Calculated properties

| Formula | Symmetry | Method | Remark | Result |
|---|---|---|---|---|
| Ti5NbC3 | C2/m | r2SCAN | - | B_0 154 GPa |
| SrMg9Pt2 | I4_1/amd | r2SCAN | - | theoretical density 4.41 g/cm^3; energy relative to competing phases 39 meV atom⁻¹; cohesive energy per atom 2.78 eV/atom; DOS at the Fermi level 0.60 per eV per atom |
| Li4Sr3Si2N6 | C2/m | an estimate of Ce³⁺'s light (r2SCAN+U ΔSCF and a learned potential's force constants, scaled to measurement) | - | estimated photon energy of 5d → 4f emission from trivalent cerium 2.02 eV |
| Tm3Co2Si3 | Cmcm | r2SCAN | 4f moments left out | largest local moment 1.05 μ_B; saturation magnetization 0.00 T; magnitude of the spin polarisation P at the Fermi energy 0.00 %; energy of the lowest non-ferromagnetic order relative to the ferromagnetic state -5 meV per magnetic atom |